Crystal, Space group, System, Functional, Remark, Result
BaCaBiBr, R-3m, -, HSE12, -, calculated width of the largest electronic gap close to E_F 2.718 eV; calculated energy gap between occupied and unoccupied states 2.718 eV
CdHg2Zn2Te5 (100) surface, "C2, No. 5", 15.0 Å thin film, r2SCAN meta-GGA, -, calculated smallest direct gap 1.333 eV
BeZnS2 (010) surface, "Pmc21, No. 26", 6.3 Å thin film, HSEsol, -, IP 6.74 eV
copper gallium ditelluride (CuGaTe2), "P3m1, No. 156", -, rev-vdW-DF2, -, density of states within about 0.4 eV of the Fermi energy 0.305 states/eV per atom
Ti2NbRuAl4, Pmmm, "neutral Ti-on-Al antisite (next to 4 Al, 4 Nb and 4 Ti), 32-atom cell, from the pure elements", r²SCAN-L, doubtful: it includes the strain energy of another functional's geometry, defect formation enthalpy ΔH_f 0.64 eV
ordered Ba0.75Sr0.25 (11-20) surface, "P-6m2, No. 187", 4.3 Å thin film, DFT (PBEsol), -, density of states within about 0.2 eV of the Fermi energy 1.907 states/eV per atom
2H-germanium, -, "point defect Li(Ge), 1.39% Li-doped", DFT-LDA, -, calculated energy gap between occupied and unoccupied states 0.000 eV
YScAuAg, "F-43m, No. 216", "point defect Sc(Au)^0, 32-site supercell", r2SCAN meta-GGA, -, mean radial displacement of the defect's first coordination shell (positive outward) 0.122 Å; largest displacement of a host atom 0.209 Å
ScCuSSe (100) surface, "C2/m, No. 12", 12.4 Å thin film, DFT-LDA, -, electron affinity χ 4.28 eV
Ta2S5, C2/c, -, LC-ωPBE, -, calculated E_g 5.36 eV
CaPtSi, Pnma, -, rev-vdW-DF2, -, ΔE_f -0.92 eV atom⁻¹
BaZnOS, Pca21, "(110) surface, 10.2 Å film", HSE06 hybrid DFT, -, calculated smallest direct gap 3.139 eV